mitrofanovite Pt3Te4 (R-3m), (10-11) surface, 3.5 Å film by DFT (PBE) → avg. NN distance rNN 2.591 angstrom, z_max − z_min of the slab's atomic positions 1.646 angstrom, shortest interatomic contact 2.560 angstrom
BInP2 (P3m1), (11-20) surface, 7.3 Å film by DFT (PBE) → avg. NN distance rNN 2.100 angstrom, z_max − z_min of the slab's atomic positions 6.399 angstrom, shortest interatomic contact 1.910 angstrom
RuTi, (110)-oriented film, about 9 Å thick, with Al for the outermost Ti by DFT (PBE) → avg. NN distance rNN 2.573 angstrom, thickness between the outermost atoms 6.311 angstrom, distance from a substituted site to the nearest host atom in the film 2.624 angstrom
Ga2Ta3, (100)-oriented film, about 10 Å thick, with Pb for the outermost Ga by DFT (PBEsol) → avg. NN distance rNN 2.647 angstrom, thickness between the outermost atoms 9.834 angstrom, distance from a substituted site to the nearest host atom in the film 2.873 angstrom